DFT results

We ran rev-vdW-DF2 on the reaction Rh(MeCp)* + O* → Rh* + cyclo[C(CH3)(O)CHCHCHCH]* on Rh(111) (remark: the saddle is only one stage's, and another may be higher; a much lower path may exist; DFT didn't follow the whole path) and found that its d(Rh–C) at the transition state for the bond being cleaved is 2.16 Å, its C-O bond length in the transition state (forming bond) is 2.10 Å, its imaginary frequency of the transition state (magnitude, rigid slab) is 338 cm⁻¹, its q_ads(TS), net Bader charge is -0.35 e and its E_ZPE(TS) − E_ZPE(IS) is -0.13 eV.